Computed values

## Zr5TiN6(10-1) (space group C2/m, no. 12)
DFT-r2SCAN results
surface formation energy: 1.54 J/m^2

## lithium nickel dioxide(112) (space group C2/m, no. 12)
DFT-r2SCAN results
workfunction: 4.15 eV

## Zr6Cu7Zn16 (space group Fm-3m), (331) surface
DFT-r2SCAN results
surface formation energy: 1.74 J/m^2

## Zr8N5 (space group R-3m, no. 166)
DFT-r2SCAN results
bulk modulus B0: 186 GPa